Simulation summary

At the MACE-MPA-0 (machine-learned potential) level, intermetallic Ni₃Pd (space group Fm3̄m) shows a volume per atom of 12 A^3/atom.